Computed values

Within r²SCAN + Landauer transport, Sc at the Σ13 (510) symmetric tilt boundary with a [001] tilt axis in bcc molybdenum (replacing Mo, 3.95 solute atoms per nm²) (remark: this method missed its lab check on pure metals' clean boundaries; may not be converged) is found to have a specific resistance added to the clean boundary's of 0.326 fΩ m², a specific resistance of 0.914 fΩ m², a mean electron reflection probability of 53.0 % and a Landauer conductance per area of 0.5806 ×10¹⁵ S/m².
B at the Σ9 (114)[1-10] symmetric tilt grain boundary in fcc Ir (interstitial, 0.8 solute atoms per nm²) was studied in PBEsol with spin–orbit coupling + Landauer transport (remark: the same calculation in r2SCAN missed its lab check on pure metals' clean boundaries; a lower structure may exist; may not be converged), where its specific resistance added to the clean boundary's equals -0.026 fΩ m², its specific resistance equals 0.559 fΩ m², its mean electron reflection probability equals 52.1 % and its Landauer conductance per area equals 0.9317 ×10¹⁵ S/m².
Si segregated to the Σ3 (112)[1-10] coherent twin STGB in body-centred cubic W (replacing W, 2.71 solute atoms per nm²) was studied in LAK + Landauer transport (remark: the same calculation in r2SCAN missed its lab check on pure metals' clean boundaries; may not be converged), where its specific resistance added to the clean boundary's equals 0.63 fΩ m², its specific resistance equals 1.74 fΩ m², its mean electron reflection probability equals 56.0 % and its Landauer conductance per area equals 0.3220 ×10¹⁵ S/m².
Within r²SCAN + Landauer transport, H at the Σ7 (111) twist grain boundary in fcc Cu (interstitial, 2.58 solute atoms per nm²) (remark: this method missed its lab check on pure metals' clean boundaries; the solute changed the boundary's structure; may not be converged) is found to have a specific resistance added to the clean boundary's of 0.021 fΩ m², a specific resistance of 0.125 fΩ m², a mean electron reflection probability of 12.3 % and a Landauer conductance per area of 0.9787 ×10¹⁵ S/m².